Simulation summary

Crystal & Case & Method & Remark & Energy change on dopant segregation from the middle of the slab (negative if energetically preferred) [eV per N] \\
\hline
a free-standing (100) film of 6 cation layers cut from polar orthorhombic (Pca21) HfO2 & polar axis c, 1×2 cell, bare, doped with 2 N for O and 1 O vacancy per 51 Å² cell, dopants in the second cation layer & r²SCAN+rVV10 & this method missed its lab check; the doped film is only metastable with the dopants in the middle & -0.270 \\